Computed values

compound; symmetry; theory; result
La5PtTe4; I4/mmm, No. 139; r2SCAN+rVV10; "real part of the dielectric function at 633 nm 2.9; imaginary part of the dielectric constant at a wavelength of 633 nm 3.8"
CrTi3Sn2(PO4)6; R3, No. 146; r2SCAN+U; on-site magnetic moment m_Cr 2.39 μB
CsGaBr4; Pnma; r2SCAN with spin–orbit coupling; "spin splitting of the valence band 0.00 meV; linear-in-k valence-band spin-splitting parameter 0.00 eV Å; energy separation of the spin-split conduction bands 0.00 meV; spin-splitting parameter α of the conduction band 0.00 eV Å"
Sr2InSn2; P4/mnc, No. 128; r²SCAN; calculated E_g (with SOC) 0.00 eV
Ba2SrUO6; R-3, No. 148; r²SCAN; calculated band-gap energy 2.5 eV
Mg2O(SO4); C2/m, No. 12; r2SCAN shifted to the HSE06 gap; "E_onset (direct absorption, α = 1/μm) 6.87 eV; calculated offset of the absorption onset above the band gap 0.36 eV; E_onset (direct absorption, α = 10/μm) 8.81 eV; linear absorption coefficient (direct transitions, 589 nm) 0.00 per μm; ideal solar cell efficiency for a 0.5 μm thick absorber with direct absorption only 0.0 %"
PrSiP3; Pna2_1, No. 33; r²SCAN; "density of states effective mass for electrons 1.2 m_0; effective density of states at the conduction band edge at 300 K 3.1e+19 cm⁻³; energy distance from the lowest conduction band to the next 0.00 eV; hole mass 0.62 m_0; hole density-of-states effective mass 1.3 m_0; 300 K effective density of valence-band states N_V 3.9e+19 cm⁻³"
Pd8AsP2; C2/m, No. 12; r²SCAN; "reflectance at a wavelength of 450 nm 44 %; reflectance at a wavelength of 550 nm 53 %; reflectance at a wavelength of 633 nm 57 %; reflectance at a wavelength of 650 nm 57 %"